crystal	space group	system	theory	remark	result
Li₂CdTiO₄	I-4	-	DFT-PBEsol	-	ΘD (elastic) 388.4 K
Ca2RhCuGa	Imm2	at 0.5 GPa	DFT (r2SCAN)	-	lowest optical phonon frequency at Γ (imaginary shown as negative) 104.1 cm⁻¹
InAlTeS₂	Cm	-	HSE06+D3(BJ)	-	volume per atom 24.9 Å³ per atom
SnSi7	Cm	+1.6% biaxial strain in the (001) plane, other dimensions held	GFN1-xTB (tight binding)	without LO-TO splitting	highest-frequency Γ mode without LO–TO splitting 446 cm⁻¹